First-principles data

Crystal & Symmetry & Case & Method & Remark & Result \\
\hline
SnGe2 & No. 141 & As_{Sn}, 1 in 10 & DFT (LDA) & - & density of states within about 0.4 eV of the Fermi level 0.163 states/eV per atom \\
CdZn2Se2Te & No. 8 & neutral V_{Se} (next to 1 Cd and 3 Zn), 36-atom cell & MS0 & - & calculated widest gap near the Fermi level 1.505 eV; calculated gap between filled and empty levels 1.505 eV \\
Ti2CuH2(100) surface & No. 139 & 7.8 Å film & OFR2 & doubtful: it includes the strain energy of another functional's geometry & surface energy 1.95 J/m2 \\
orthorhombic perovskite ZnGeO3 & - & Pb_{Ge}, 1 in 8 & DFT-HSE06 & - & calculated widest gap near the Fermi level 3.284 eV; calculated gap between filled and empty levels 3.284 eV \\
In5Ga3Se4S4 & No. 1 & Br_{Se} (site 2 of 4), 1 in 8 & rVV10 & - & lattice constant a 3.939 Å; lattice constant b 6.834 Å; lattice constant c 16.75 Å; mean distance from the doped site to its 3 nearest neighbours 2.775 Å; change in volume per atom 0.960 % \\
YWC2 & Pnma & - & DFT-r2SCAN & - & lattice constant a 5.721 Å; lattice constant b 3.379 Å; lattice constant c 10.77 Å; density 9.465 g/cm³; mean distance to the nearest neighbour 2.149 Å; shortest distance between two atoms 2.023 Å \\
Sc8Hf2Zr & No. 2 & - & PET-OMat-S (machine-learned potential) & - & formation energy 0.05 eV/atom \\
ordered In0.6Ga0.4P(100) surface & No. 44 & 8.0 Å film & WC & doubtful: it includes the strain energy of another functional's geometry & surface energy 0.72 J/m2 \\
Ba2Nb2O7(110) surface & No. 12 & 6.2 Å film & DFT-r2SCAN & - & ionization energy 6.21 eV \\
Ti2ZnAl & No. 123 & neutral Ti_{Zn}, 32-atom cell & DFT-r2SCAN & - & density of states within about 0.4 eV of the Fermi level 0.918 states/eV per atom \\
Rb3MnH5 & No. 140 & neutral V_{H} (1-fold site), 36-atom cell & DFT-PBEsol & not the ground state & net spin moment of the cell 19 μB; largest spin moment on one atom 3.439 μB \\
UFe2Si2 & No. 139 & - & DFT-r2SCAN & doubtful & formation energy -0.44 eV/atom \\
YCr2O6(10-11) surface & No. 162 & 12.7 Å film & DFT-HSE06 & - & largest spin moment on one atom 1.784 μB \\
Ti3Ni3Ge2Si(10-10) surface & No. 189 & 16.0 Å film & HSE12s & - & work function 3.63 eV \\
Sr4Nb3O10 & No. 139 & neutral V_{Sr} (12-fold site), 34-atom cell, from the pure elements & PET-OMAD-S (machine-learned potential) & - & formation energy 2.25 eV \\
LaIrSn3 & No. 107 & - & HSE12s & - & calculated band gap 0.00 eV \\
Pd7Cu5 & - & (100) film, about 7 Å thick ({10-10} on the underlying hexagonal axes), with Zn for the outermost Cu & DFT (LDA) & - & density of states within about 0.2 eV of the Fermi level 1.168 states/eV per atom \\
Ca6VSO7 & No. 216 & - & DFT-PBEsol & - & net magnetic moment 0.07 μB/atom \\
MgCd4S3Se2 & Cm & Li substituting for Cd (next to 4 Se), 1 in 12 & DFT-r2SCAN & - & substitution energy 0.12 eV \\
BaSrGa4O8 & No. 162 & neutral Ba_{i}, 42-atom cell, from the pure elements & PBEsol+D3 & doubtful: it includes the strain energy of another functional's geometry & formation energy 1.17 eV \\
InGa7TeSe7 & No. 156 & - & HSE06+D3(BJ) & - & calculated widest gap near the Fermi level 1.324 eV; calculated gap between filled and empty levels 1.324 eV \\
Pb4CdS5(110) surface & No. 79 & 6.5 Å film & DFT-HSE06 & - & surface energy 0.16 J/m2 \\
CoPt5Ni4 & No. 123 & - & DFT-PBEsol & - & volume 12.9 Å³/atom \\
GaAl2Sb3(010) surface & No. 9 & 13.0 Å film & DFT (LDA) & - & electron affinity 4.25 eV \\
SrPd2Al & No. 194 & neutral Pd_{Al}, 32-atom cell & DFT-r2SCAN & - & mean outward shift of the defect site's first shell of neighbours 0.065 Å; largest shift of a host atom 0.079 Å \\
Mg4AgIn5 & P4/mmm & (110) surface, 6.8 Å film & r2SCAN+SOC & - & calculated band gap 0.00 eV \\
Pb4S3Se & Cmmm & Sn substituting for Pb (next to 5 S and 1 Se), 1 in 16 & DFT-PBEsol & - & substitution energy 0.24 eV \\
V2MoPd & - & thin (110)-oriented layer, about 11 Å thick, with Pt for the outermost Pd & HISS & - & calculated band gap 0.00 eV \\
InGa2P2Sb & Cm & neutral Ga vacancy (next to 2 P and 2 Sb), 36-atom cell & DFT-PBEsol & doubtful & net spin moment of the cell 0.203 μB; largest spin moment on one atom 0.039 μB \\
In5AlAs4Sb2 & No. 156 & neutral F_{i}, 36-atom cell & DFT-r2SCAN & - & largest shift of a host atom 0.288 Å \\
BaGa4Al3 & No. 123 & - & DFT-HSE06 & - & density of states within about 0.4 eV of the Fermi level 0.251 states/eV per atom; shear modulus (Hill average) 37.47 GPa; Young's modulus (Hill average) 91.96 GPa; elastic constant C11 92.68 GPa; elastic constant C12 42.14 GPa; elastic constant C13 26.98 GPa \\
BaSiTe3(100) surface & No. 2 & 5.6 Å film & DFT-HSE06 & - & calculated band gap 2.05 eV \\